Computed values

Calculations on the (100) surface of LaMn2GeSi (space group I4mm) (6.0 Å film) with r2SCAN meta-GGA yield a DOS near E_F (about ±0.2 eV) of 0.648 states/eV per atom, a spin polarisation of the electronic states near the Fermi level of 34.24 % and a maximum local spin moment of 4.014 μ_B.
With SevenNet-l3i5 (machine-learned potential), we obtain for tetragonal rutile SnO2(101) (5.3 Å film) a specific surface energy of 1.30 J/m².
With r2SCAN+SOC, we obtain for ScHfZr6 (space group P-6m2, no. 187) a DOS near E_F (about ±0.4 eV) of 0.856 states/eV per atom.
Calculations on neutral tellurium on the scandium site in Sc2SbTe (space group R-3m, no. 166) (28-atom cell, from the pure elements) with OFR2 (remark: doubtful: it includes the strain energy of another functional's geometry) yield an energy of formation of 2.86 eV.
With PET-OMAD-S+D3(BJ) (machine-learned potential), we obtain for HfH2S2 (space group C2/m, no. 12) a Hill-averaged shear modulus G_H of 17.15 GPa, a VRH-averaged elastic modulus E of 41.35 GPa and a VRH Poisson's ratio of 0.206.
With HSE06 hybrid DFT, we obtain for a neutral strontium vacancy defect (site 1 of 2) in Sr3ScTi2O9 (space group P-3m1, no. 164) (30-atom cell, from the pure elements) (remark: doubtful: it includes the strain energy of another functional's geometry) an energy of formation of 10.78 eV.
With r2SCAN meta-GGA, we obtain for neutral indium on the gallium site in In6Ga (space group C2/m, no. 12) (28-atom cell, In-rich) an energy of formation of 0.10 eV.
With DFT (PBEsol), we obtain for Ti3NbFe2(110) (space group P4/mmm, no. 123) (4.1 Å film) a DOS near E_F (about ±0.2 eV) of 1.026 states/eV per atom.
Calculations on lutetium on the yttrium site in double perovskite Ba2YSbO6 (space group Fm-3m, no. 225) (1 in 4) with HSE06 hybrid DFT yield a cell length a of 8.400 Å, a ⟨d⟩ from the doped site to its 6 NNs of 2.203 Å and a per-atom volume change ΔV/V_0 of -0.486 %.
Calculations on AgCrO3F (space group C2/m, no. 12) with rVV10 yield a Hill-averaged shear modulus G_H of 5.83 GPa, a VRH-averaged elastic modulus E of 16.14 GPa and a VRH Poisson's ratio of 0.384.
Calculations on Cs2CaCl2I2(100) (space group I4/mmm, no. 139) (5.4 Å film) with r2SCAN meta-GGA yield a specific surface energy of 0.19 J/m².
With HSE06 hybrid DFT, we obtain for HfTaSb2 (space group P2_1, no. 4) a polycrystalline shear wave velocity of 2.382 km s⁻¹ and a Debye temperature derived from elastic moduli of 288.1 K.
With HSE06 hybrid DFT, we obtain for Eu2PBr (space group R-3m, no. 166) a net magnetization of 3.50 μB per atom.
Calculations on InNbO4 (space group C2/m, no. 12) with DD-r2SCANH yield a calculated largest gap near E_F of 6.043 eV and a calculated gap between the highest occupied and lowest unoccupied levels of 6.043 eV.
With vdW-DF-cx, we obtain for antimony on the silicon site in Cu2MnSiSe4 (space group I-42m, no. 121) (1 in 4) a calculated gap between the highest occupied and lowest unoccupied levels of 0.000 eV.
Calculations on Ga2TeS (space group P6_3mc, no. 186) with HISS+SOC yield a calculated min. direct gap of 1.410 eV.
With HISS, we obtain for an isolated sheet of H2Cd2O3 (space group P-3m1, no. 164) (1 layer) a calculated band-gap energy of 3.28 eV.
With DFT (PBEsol), we obtain for neutral arsenic on the phosphorus site (site 2 of 7) in In7AlP7As (space group Pm, no. 6) (32-atom cell, from the pure elements) an energy of formation of 0.12 eV.
Calculations on Co4Zn(110) (space group I4/m, no. 87) (11.8 Å film) with HISS yield a calculated band-gap energy of 0.00 eV.
With revTPSS, we obtain for W substituting for Ba in Ba2LaRuO6 (space group R-3) (1 in 8) (remark: not the ground state) a cell spin magnetic moment of 8 μ_B and a maximum local spin moment of 1.449 μ_B.
Calculations on iridium on the silicon site in ilmenite-type ZnSiO3 (1 in 8) with HSE06 hybrid DFT yield a calculated largest gap near E_F of 2.545 eV, a calculated gap between the highest occupied and lowest unoccupied levels of 1.760 eV, a cell spin magnetic moment of 1 μ_B and a maximum local spin moment of 0.717 μ_B.
Calculations on NaAuC2 (space group P4/mmm, no. 123) with r2SCAN meta-GGA yield a bulk modulus B_0 of 53 GPa.
Calculations on calcium on the sodium site in NaO4I (space group C2/c, no. 15) (1 in 4) with DFT-LDA (remark: doubtful: it includes the strain energy of another functional's geometry) yield a substitution energy E_sub of -3.97 eV.
Calculations on Cs2Hg3Sn2S8 (space group P-1, no. 2) with DFT (PBEsol) yield a calculated band-gap energy of 1.58 eV.